First-principles data

Within r²SCAN, Sc3Mg2Pd3 (No. 193) is found to have an enthalpy of formation of -0.70 eV/atom. CdSb2O6 (No. 162) was studied in HSE06, of the electrons alone, at long wavelengths, where its linear birefringence equals 0.148 and its refractive index n equals 1.897. Within r2SCAN+rVV10, from the Fermi surface, InSn2S4 (No. 166) is found to have an average Drude plasma frequency of 2.85 eV. Within r²SCAN, the (001) surface of Y5ZnTe4 (I4/m) is found to have an electron work function of 3.22 eV. Within r²SCAN, the (211) face of A15 V3Ir is found to have a surface energy σ of 3.41 J/m². Within r2SCAN+rVV10, La4Al3O10 (I4/mmm) is found to have a V/N of 11.6 Å3/atom. TaNb2Ga (No. 65) was studied in r²SCAN, where its modulus of elasticity in shear equals 59 GPa and its modulus of elasticity equals 159 GPa. CsGdCdTe3 (No. 63) was studied in r2SCAN+rVV10, where its maximum magnetic moment on an individual atom equals 7.03 μB, its J_s equals 0.00 T and its energy by which FM order is favored over the best competing order equals -1 meV per magnetic atom. Mn5Ge3 (No. 193) was studied in r²SCAN, where its total magnetic moment per atom equals 1.92 μB/atom. Experiment gives Mn5Ge3 (P63/mcm) a saturation moment per atom of 1.56 μB (D8_8, 0 K). Within r2SCAN+rVV10, the (10-10) face of Y2Ge (No. 189) is found to have a surface energy σ of 1.23 J/m². Within r²SCAN, Na2AuBi (No. 63) is found to have a modulus of elasticity in shear of 13 GPa and a modulus of elasticity of 34 GPa. Within r²SCAN, Mn4Fe2Ga3 (No. 139) is found to have a modulus of elasticity in shear of 64 GPa and a modulus of elasticity of 160 GPa. Cu2InGaTe4 (I-4) was studied in r²SCAN, where its r2SCAN-BTE κ_l ∥ a at 300 K equals 7.93 W m-1 K-1, its lattice thermal conductivity along the b axis at 300 K (BTE, r2SCAN) equals 7.93 W m-1 K-1, its r2SCAN BTE lattice thermal conductivity along c at 300 K equals 7.68 W m-1 K-1, its phonon mean-free-path at a normalised accumulated thermal conductivity of 0.5 at 300 K (Peierls–Boltzmann equation, r²SCAN) equals 140.7 nm, its direction-averaged phonon thermal conductivity of the isotopically pure crystal at 300 K from the Boltzmann transport equation with r2SCAN equals 7.96 W m-1 K-1 and its four-phonon contribution to the total scattering rate of heat-carrying phonons at 300 K (BTE, r2SCAN) equals 14.7 %. dolomite-type BaSn(BO3)2 was studied in r²SCAN, where its V/N equals 12.9 Å3/atom. Within HSE06, Hg2SiS4 (No. 121) is found to have a computed energy gap of 2.08 eV. Ga4As2O9 (No. 55) was studied in HSE06, where its computed energy gap equals 4.90 eV. Within r²SCAN, Fe7Al3 (C2/m) is found to have an enthalpy of formation of -0.17 eV/atom. Within r²SCAN, LaNb2O6 (No. 12) is found to have a total magnetic moment per atom of 0.00 μB/atom. Within r²SCAN, the (10-11) face of SrMg2F6 (No. 162) is found to have an ionization potential of 8.43 eV. CsAg(NO3)2 (No. 12) was studied in r2SCAN+rVV10, where its V/N equals 14.9 Å3/atom. LaPd4In2 (No. 139) was studied in r²SCAN, where its enthalpy of formation equals -0.76 eV/atom. Within r²SCAN, the (110) face of BiMg2InN4 (No. 31) is found to have a surface energy σ of 1.37 J/m². Sr2MnO4 (I4/mmm) was studied in r2SCAN+U, where its maximum magnetic moment on an individual atom equals 2.55 μB, its J_s equals 0.00 T and its energy by which FM order is favored over the best competing order equals -57 meV per magnetic atom. Measurements on it find an ordered moment of 2.42 μB (K2NiF4 type, for Mn, along c, neutron diffraction). The (110) face of NaCl-type SnSe was studied in r2SCAN+rVV10, where its surface energy σ equals 0.36 J/m².